Calculated properties

formula; symmetry; method; result
Mg3 Nb1 Rh4; I4/mmm; DFT (r2SCAN); "4d orbital population per Nb atom (occupied states) 4.1; mean energy of the filled niobium 4d states measured from the Fermi level -3.28 eV; 4d orbital population per Rh atom (occupied states) 8.6; mean energy of the filled rhodium 4d states measured from the Fermi level -2.55 eV"
Ag1 Co1 Zn2; P4/mmm; DFT (r2SCAN); "3d orbital population per Co atom (occupied states) 8.0; mean energy of the filled cobalt 3d states measured from the Fermi level -2.05 eV; 4d orbital population per Ag atom (occupied states) 9.9; mean energy of the filled silver 4d states measured from the Fermi level -5.31 eV; 3d orbital population per Zn atom (occupied states) 10; mean energy of the filled zinc 3d states measured from the Fermi level -7.48 eV"
As1 C2 Nb4 S1; P6̄m2; DFT (r2SCAN); "4d orbital population per Nb atom (occupied states) 4.1; mean energy of the filled niobium 4d states measured from the Fermi level -3.96 eV; 2p orbital population per C atom (occupied states) 3.2; mean energy of the filled carbon 2p states measured from the Fermi level -4.85 eV; 4s orbital population per As atom (occupied states) 1.5; mean energy of the filled arsenic 4s states measured from the Fermi level -11.93 eV"
Au1 La2 Pd3 Sn2; P3m1; DFT (r2SCAN); "5d orbital population per Au atom (occupied states) 9.6; mean energy of the filled gold 5d states measured from the Fermi level -4.84 eV; 5s orbital population per Sn atom (occupied states) 1.4; mean energy of the filled tin 5s states measured from the Fermi level -7.69 eV; 5p orbital population per Sn atom (occupied states) 2.8; mean energy of the filled tin 5p states measured from the Fermi level -2.66 eV"
Fr2 Si1 Te3; C2/m; r2SCAN+rVV10; "3p orbital population per Si atom (occupied states) 2.5; 5s orbital population per Te atom (occupied states) 1.8; VBM-referenced center of mass of the occupied Te 5s partial DOS -10.09 eV; 5p orbital population per Te atom (occupied states) 4.7; VBM-referenced center of mass of the occupied Te 5p partial DOS -1.41 eV"
C₁₇H₁₅BF₂N₂O₂; P1̄; r2SCAN+rVV10; "2p orbital population per C atom (occupied states) 2.8; VBM-referenced center of mass of the occupied C 2p partial DOS -5.23 eV; 1s orbital population per H atom (occupied states) 0.7; VBM-referenced center of mass of the occupied H 1s partial DOS -6.08 eV; 2p orbital population per B atom (occupied states) 1.0; VBM-referenced center of mass of the occupied B 2p partial DOS -7.69 eV"
KCe(SO₄)₂·H₂O; P2₁/c; r2SCAN+U; "1s orbital population per H atom (occupied states) 0.4; VBM-referenced center of mass of the occupied H 1s partial DOS -9.02 eV; 3p orbital population per S atom (occupied states) 1.2; VBM-referenced center of mass of the occupied S 3p partial DOS -8.17 eV; 2p orbital population per O atom (occupied states) 4.8; VBM-referenced center of mass of the occupied O 2p partial DOS -4.98 eV"
Co4 Pd3; I4/mmm; DFT (r2SCAN); "3d orbital population per Co atom (occupied states) 7.7; mean energy of the filled cobalt 3d states measured from the Fermi level -2.80 eV; 4d orbital population per Pd atom (occupied states) 9.3; mean energy of the filled palladium 4d states measured from the Fermi level -3.21 eV"